Computed values

DFT (r2SCAN) gives monoclinic AlZn₂La₈ in C2/m a formation energy per atom of -0.18 eV per atom.
DFT (r2SCAN) predicts that trigonal AgCsSiF₆ in P312 has a formation energy per atom of -2.92 eV per atom.
DFT (r2SCAN) gives tetragonal ordered BaAg₂In₀.₅Ga₁.₅ in P4̄m2 a formation energy per atom of -0.31 eV per atom.
DFT (r2SCAN) gives La2PdCu6Al3 in P2/m a formation energy per atom of -0.42 eV per atom.
DFT (r2SCAN) gives HoGa in Cmcm a formation energy per atom of -0.75 eV per atom.
DFT (r2SCAN) gives rhombohedral BiBaF₆ in R3̄m a formation energy per atom of -2.95 eV per atom.
DFT (r2SCAN) gives Sr3Cu2O4Cl2 in I4/mmm a formation energy per atom of -2.22 eV per atom.
r2SCAN+rVV10 predicts that orthorhombic Bi₂ScRbCs₂ in Ibam has a formation energy per atom of -0.68 eV per atom.
r2SCAN+rVV10 gives C16H26O2S2 in P-1 a formation energy per atom of -0.18 eV per atom.
DFT (r2SCAN) gives monoclinic Cu₂Pd₄Fe₃ in C2/m a formation energy per atom of -0.09 eV per atom.
DFT (r2SCAN) gives Ca8Pt2Ge in Cm a formation energy per atom of -0.56 eV per atom.
DFT (r2SCAN) gives orthorhombic CuIr₅Mg₆ in Cmmm a formation energy per atom of -0.29 eV per atom.